Simulation summary

Si(111) with one H on each top Si atom, etch step (*Si)GeCl3 + HF(g) → *SiH + GeCl3F(g) (HF breaking the last Ge-Si back bond), 1.15 nm² cell | transition-state theory on RPBE//r2SCAN+rVV10 (remark: r2SCAN+rVV10 missed its lab check on barriers) | log10 of the rate per empty site in s⁻¹ for gas-phase reactant at 1 Torr crossing the barrier at 25 °C -33.9 | log10 of the rate per empty site in s⁻¹ for gas-phase reactant at 1 Torr crossing the barrier at 250 °C -18.1 | log10 of the rate per empty site in s⁻¹ for gas-phase reactant at 1 Torr crossing the barrier at 600 °C -9.6
amorphous SiO2 with 4.1 F per nm², ligand transfer F* + HCl → Cl* + HF, which hands Cl to a top Si atom (originally bonded to 3 O and 1 F), 1.45 nm² cell | transition-state theory on ωB97M-V//r2SCAN+rVV10 with a CCSD(T) cluster correction (remark: r2SCAN+rVV10 missed its lab check on barriers; one patch of a glass that a learned potential made) | log10 of the rate per empty site in s⁻¹ for gas-phase reactant at 1 Torr crossing the barrier at 150 °C -20.1 | log10 of the rate per empty site in s⁻¹ for gas-phase reactant at 1 Torr crossing the barrier at 250 °C -15.7 | log10 of the rate per empty site in s⁻¹ for gas-phase reactant at 1 Torr crossing the barrier at 350 °C -12.7 | log10 of the first-order rate constant in s⁻¹ for reaction of the adsorbed reactant at 150 °C -13.6 | log10 of the first-order rate constant in s⁻¹ for reaction of the adsorbed reactant at 250 °C -8.8 | log10 of the first-order rate constant in s⁻¹ for reaction of the adsorbed reactant at 350 °C -5.5
clean GaN(0001)-2×2 with Ga adatoms, reaction GeH4(g) → GeH3* + H* (dissociative adsorption; GeH3 goes to the Ga rest atom and H to the Ga adatom) at an adatom and the nearest rest atom (bare Ga and bare Ga), 1.05 nm² cell | transition-state theory on rev-vdW-DF2//r2SCAN+rVV10 (remark: r2SCAN+rVV10 missed its lab check on barriers) | base-10 logarithm of the per-site rate (s⁻¹, per free site) of barrier crossing from the gas at 1 Torr and 700 °C 3.1 | base-10 logarithm of the per-site rate (s⁻¹, per free site) of barrier crossing from the gas at 1 Torr and 900 °C 3.3 | base-10 logarithm of the per-site rate (s⁻¹, per free site) of barrier crossing from the gas at 1 Torr and 1100 °C 3.4 | log₁₀ of the first-order rate constant for reaction from the adsorbed state, in s⁻¹, at 700 °C 10.3 | log₁₀ of the first-order rate constant for reaction from the adsorbed state, in s⁻¹, at 900 °C 10.7 | log₁₀ of the first-order rate constant for reaction from the adsorbed state, in s⁻¹, at 1100 °C 11.0
clean Ge(001)-(2×1) surface, reaction SiH2Cl2(g) → SiHCl2* + H* (dissociative adsorption) at the two atoms of one dimer (bare Ge and bare Ge), 2.56 nm² cell | transition-state theory on RPBE//r2SCAN+rVV10 (remark: r2SCAN+rVV10 missed its lab check on barriers) | base-10 logarithm of the per-site rate (s⁻¹, per free site) of barrier crossing from the gas at 1 Torr and 300 °C -5.6 | base-10 logarithm of the per-site rate (s⁻¹, per free site) of barrier crossing from the gas at 1 Torr and 400 °C -4.6 | base-10 logarithm of the per-site rate (s⁻¹, per free site) of barrier crossing from the gas at 1 Torr and 500 °C -3.8
clean Si(001)-(2×1) surface, reaction PH3(g) → PH2* + H* (dissociative adsorption; PH2 goes to the Si atom and H to the Ga atom) at the two atoms of one dimer (bare Si and bare Ga), 2.36 nm² cell | transition-state theory on HSE06-D3(BJ)//r2SCAN+rVV10 (remark: r2SCAN+rVV10 missed its lab check on barriers) | base-10 logarithm of the per-site rate (s⁻¹, per free site) of barrier crossing from the gas at 1 Torr and 400 °C 2.7 | base-10 logarithm of the per-site rate (s⁻¹, per free site) of barrier crossing from the gas at 1 Torr and 600 °C 2.8 | base-10 logarithm of the per-site rate (s⁻¹, per free site) of barrier crossing from the gas at 1 Torr and 800 °C 2.8 | base-10 logarithm of the per-site rate (s⁻¹, per free site) of barrier crossing from the gas at 1 Torr and 1000 °C 2.9
Si(001)-(2×1):Cl, reaction GeH4(g) + Cl* → GeH3* + HCl(g) (exchange with a surface group; the two bonds swap partners) at a surface Ge atom next to Ge, 2.36 nm² cell | transition-state theory on RPBE//r2SCAN+rVV10 (remark: not checked against measurements) | base-10 logarithm of the per-site rate (s⁻¹, per free site) of barrier crossing from the gas at 1 Torr and 400 °C -14.1 | base-10 logarithm of the per-site rate (s⁻¹, per free site) of barrier crossing from the gas at 1 Torr and 600 °C -10.1 | base-10 logarithm of the per-site rate (s⁻¹, per free site) of barrier crossing from the gas at 1 Torr and 800 °C -7.6 | base-10 logarithm of the per-site rate (s⁻¹, per free site) of barrier crossing from the gas at 1 Torr and 1000 °C -5.8
hydrogen-covered Si(001)-(2×1) surface, apart from the reaction site, with one carbon atom directly underneath that site, reaction SiHCl3(g) → SiHCl2* + Cl* (dissociative adsorption) at the two atoms of one dimer (bare Si and bare Si), 2.36 nm² cell | transition-state theory on HSE06-D3(BJ)//r2SCAN+rVV10 (remark: r2SCAN+rVV10 missed its lab check on barriers) | base-10 logarithm of the per-site rate (s⁻¹, per free site) of barrier crossing from the gas at 1 Torr and 400 °C 4.2 | base-10 logarithm of the per-site rate (s⁻¹, per free site) of barrier crossing from the gas at 1 Torr and 600 °C 3.6 | base-10 logarithm of the per-site rate (s⁻¹, per free site) of barrier crossing from the gas at 1 Torr and 800 °C 3.2 | base-10 logarithm of the per-site rate (s⁻¹, per free site) of barrier crossing from the gas at 1 Torr and 1000 °C 3.0 | log₁₀ of the first-order rate constant for reaction from the adsorbed state, in s⁻¹, at 400 °C 11.2 | log₁₀ of the first-order rate constant for reaction from the adsorbed state, in s⁻¹, at 600 °C 11.3
fivefold-coordinated site on the α-AlF3 (01-12) surface, ligand transfer F* + BBr3 → Br* + BFBr2, which hands Br to a top Al atom (originally bonded to 5 F), 1.92 nm² cell | transition-state theory on rev-vdW-DF2//r2SCAN+rVV10 (remark: r2SCAN+rVV10 missed its lab check on barriers; a lower path may exist; the products lie above the transition state) | log10 of the rate per empty site in s⁻¹ for gas-phase reactant at 1 Torr crossing the barrier at 150 °C 3.2 | log10 of the rate per empty site in s⁻¹ for gas-phase reactant at 1 Torr crossing the barrier at 250 °C 2.7 | log10 of the rate per empty site in s⁻¹ for gas-phase reactant at 1 Torr crossing the barrier at 350 °C 2.4 | log10 of the first-order rate constant in s⁻¹ for reaction of the adsorbed reactant at 150 °C 7.0 | log10 of the first-order rate constant in s⁻¹ for reaction of the adsorbed reactant at 250 °C 8.2 | log10 of the first-order rate constant in s⁻¹ for reaction of the adsorbed reactant at 350 °C 9.0